Calculated properties

one V atom on free-standing pristine monolayer 1T-HfS2, where it lands by r²SCAN+rVV10 (remark: the spin state depends on the k-mesh) -> Hirshfeld moment on V 2.08 μ_B, total magnetization 1 μ_B
clean Ru(0001), tricarbonyl(2,3-dimethylbutadiene)ruthenium adsorbed on a full inhibitor layer of ethanol (bound by EtOH → C2H5O* + ½ H2; 5.7 per nm²), lateral cell area: 1.57 nm² by optB88-vdW//r²SCAN+rVV10 (remark: not checked against measurements) -> molecular ΔE_ads (negative for binding) -0.60 eV
BaAuSn₃ (I4mm), structure optimized with r2SCAN by DFT (PBEsol) -> ρ₀λ product along a (constant mean free path approximation) 17.7 ×10⁻¹⁶ Ω m², resistivity–mean free path product for transport along c, constant-λ approximation 77.8 ×10⁻¹⁶ Ω m², ρλ product (constant mean free path, from the direction-averaged conductivity) 23.8 ×10⁻¹⁶ Ω m²
reaction NiCp(NO)* + H* → Ni(NO)* + CpH* on Al/Ni-terminated NiAl(110) by optB88-vdW//rev-vdW-DF2 (remark: the same calculation in rev-vdW-DF2 missed its lab check; the saddle is only one stage's, and another may be higher; DFT didn't follow the whole path) -> E_a relative to separately adsorbed reactants 1.85 eV
Si(111), with one H on each top Si atom, etch step (*Si)Ge(OH)3 → *Si(OH) + Ge(OH)2(g) (Ge(OH)2 leaving), 1.15 nm² cell by rev-vdW-DF2//r²SCAN+rVV10 (remark: r2SCAN+rVV10 missed its lab check on desorption) -> overall reaction energy to the desorbed products 0.22 eV, desorption energy of the gaseous reaction product 0.40 eV
SiO2 on Si(001) (model 4), Si dangling bond (backed by three Si, a model of the Pb1 centre) (charge -1; 0.5 Å into the Si from the interface; nearest its centre are Si at 0.0 Å, Si at 2.4 Å and Si at 2.4 Å) in a stack by PBEsol on HSE06 geometries (remark: atoms' shifts narrowly missed their lab check; one small model of the interface) -> initial-state contribution to the defect-induced O 1s binding-energy shift ΔE_B of an individual atom 3.5 Å from the defect center (algebraically 2nd highest of 3 distinct shifts at that distance) -0.49 eV, defect-induced initial-state O 1s binding-energy shift for one atom 3.5 Å from the defect center (highest value among 3 site types at that distance) -0.31 eV, defect-induced Si 2p XPS binding energy shift in the initial-state approximation, averaged over the 2 atoms forming the lower-valued of 2 sets located 3.8 Å from the center of the defect -0.38 eV, initial-state Si 2p core-electron binding energy shift (ΔCEBE) induced by the defect on one atom lying 3.8 Å from its centre, the higher in value of 2 classes at that radius -0.30 eV, defect-induced Si 2p BE shift in the initial-state approximation (one atom, 3.9 Å from the defect center) -0.39 eV, defect-induced Si 2p BE shift in the initial-state approximation (one atom, 4.0 Å from the defect center) -0.33 eV
non-crystalline SiO₂ carrying 4.1 OH per nm² of surface, surface Si atom (bonded to 4 O, and to O of the adsorbate; 1.5 Å below the adsorbate-free surface's top heavy atom) beside intact adsorbed AlMe2(OiPr), surface coverage 0.69 nm⁻² by HSE06 ΔSCF on r²SCAN+rVV10 geometries (remark: its lab check passed, but had no case like this; one small patch, and a learned potential made the glass; the surface is metastable, as it has a lower form; at best metastable, as a reacted form is lower) -> E_B(Si 2p3/2) (adsorbate-free surface E_vac = 0, calibrated to one experimental line) 109.36 eV, Si 2p3/2 BE shift from the substrate signal 0.45 eV
pre-reaction complex of the gas-phase protolysis HfCl₄ + CH₃OH → Hf(CH₃O)Cl₃ + HCl, singlet state by PW6B95-D3(BJ)//ωB97X-D3(BJ) (remark: not checked against measurements) -> ΔH(298 K) relative to separated reactants -76.8 kJ/mol
As(OEt)3 adsorbed on bare Cu(111), coverage 0.67 × 10¹⁴ cm⁻², molecular state by vdW-DF2 (remark: the same calculation in r2SCAN+rVV10 missed its lab check; at best metastable, as a reacted form is lower in r2SCAN+rVV10) -> adsorption energy E_ads (negative = exothermic) -0.77 eV
[CH3][N]1[Si]2[N]([CH3])[C]12[CH3] adsorbed on Ir(111) by RPBE//rev-vdW-DF2 (remark: the same calculation in rev-vdW-DF2 missed its lab check) -> formation energy relative to CH₄(g), NH₃(g), SiH₄(g) and H₂(g) 3.02 eV
low-density amorphous InGaZnO₄ (5.53 g/cm³), In atom (neighbours O at 2.07, 2.11, 2.13, 2.15 and 2.23 Å; nearest metal Ga at 3.20 Å; 2.54 Å from the defect) at an O vacancy (charge +1; the missing O was bonded to 3 In and 1 Ga; nearest metals Ga at 1.8 Å, In at 2.3 Å, In at 2.5 Å, In at 2.7 Å and Ga at 3.3 Å) by HSE06 on r²SCAN geometries (remark: a learned potential made the glass; this form is never the stable one in HSE06) -> s-projected atomic spin population (PAW sphere) 0.002 electrons, p-projected spin density integrated over the atomic PAW sphere 0.001 electrons, d-orbital spin population in the atom's PAW sphere 0.001 electrons
substitutional Cl at one S site next to a vacant S site in the same S plane of freestanding single-layer 2H-WS₂ by dielectric-dependent range-separated hybrid r²SCAN -> equilibrium charge state at midgap 0.00 e, upper end of the range of stable charges 1 e, most negative stable charge state -1 e
β-Si₃N₄, Au interstitial (Auᵢ), total magnetic moment 1 μB for q = -2 and 0 μB for q = -3 by HSE06 hybrid DFT (remark: one charge is never the lowest (negative U); such barriers missed their lab check, and real ones can be far lower) -> classical barrier to electron trapping by the defect in charge state -2, from configuration-coordinate curves 0.03 eV, Marcus electron-capture barrier, q = -2 0.02 eV
H₂SO₄-facilitated water attack on cluster-modeled SiO₂ (SiF₃-OSi(OH)₃) with Si-O bond rupture in an aqueous medium, microsolvated by 3 additional H2O, c(preassociated etchant) = 1 mol/L, associative path by PBE0-D3(BJ)/SMD//B3LYP-D4 (remark: this method missed its lab check; the vibrations don't confirm a saddle) -> fourth transition-state free energy with respect to infinitely separated reactants (silicon–oxygen bond cleavage, 25 °C) 43.5 kJ/mol
amorphous In₂O₃, O atom (bonded to 4 In; 3.16 Å from the defect) at an O vacancy holding one H (charge +1; as H on metal; the missing O was bonded to 3 In; nearest metals In at 1.9 Å, In at 2.0 Å, In at 2.9 Å, In at 3.6 Å and In at 3.7 Å) by LAK on r²SCAN geometries (remark: such values missed their lab check; a learned potential made the glass; the sign means little, as η is near 1) -> electric quadrupole coupling constant C_Q of the O-17 nucleus 2.63 MHz
the reaction CH3CH2CH2* → CH3CH2CH* + H* on Ni-terminated δ-Ni2Si(100) (axes b < a < c) by harmonic transition-state theory on RPBE//rev-vdW-DF2 -> lg(k_fwd/s⁻¹) at 200 °C 6.3, lg(k_fwd/s⁻¹) at 300 °C 7.5, lg(k_fwd/s⁻¹) at 400 °C 8.3, log₁₀(k_−1/s⁻¹), reverse step, per site with θ = 1 for each reacting adsorbate, T = 300 °C 9.9